DFT results

Interstitial H in CuAlTeS in Cc was studied in r2SCAN, against HSE06's band edges, where its donor ionization energy equals 1.68 eV, its deepest defect level measured from the nearest band edge equals 0.91 eV, its acceptor level above the VBM equals 0.91 eV and its ΔE_form(H_i, q = +1) at the VBM equals 1.06 eV.
Within r2SCAN, against HSE06's band edges, a H_i center in rhombohedral Ba3Si2Te6 in R-3c is found to have a donor ionization energy of 1.18 eV, an acceptor level above the VBM of 1.20 eV, a deepest defect level measured from the nearest band edge of 1.18 eV and a ΔE_form(H_i, q = +1) at the VBM of 0.52 eV.
A N_O center in protoenstatite (magnesium metasilicate) was studied in r2SCAN, against HSE06's band edges, where its donor ionization energy equals 5.76 eV, its acceptor level above the VBM equals 2.73 eV and its deepest-level depth for N equals 2.73 eV.
Within r2SCAN, against HSE06's band edges, interstitial H in BP in P63mc is found to have a donor ionization energy of 1.20 eV, a deepest defect level measured from the nearest band edge of 0.97 eV, an acceptor level above the VBM of 0.97 eV and a ΔE_form(H_i, q = +1) at the VBM of 2.63 eV.